{"compound": "bare W(110) surface", "system": "surface W atom (bonded to 10 W, and to C of the adsorbate; level with the adsorbate-free surface's top heavy atom; one of 3 alike) beside intact adsorbed CO, at a coverage of 0.88/nm²", "method": "r2SCAN ΔSCF on r2SCAN+rVV10 geometries", "remark": "its lab check passed, but had no case like this", "binding energy Eb of the tungsten 4f7/2 level with respect to the Fermi energy after calibration to one experimental line [eV]": 31.25, "binding energy offset of the tungsten 4f7/2 photoemission peak from the substrate's own peak [eV]": -0.14, "W 4f7/2 CLS in the initial-state approximation, relative to the substrate peak [eV]": 0.08, "final-state relaxation term in BE(W 4f7/2) − BE(substrate W 4f7/2) [eV]": -0.22}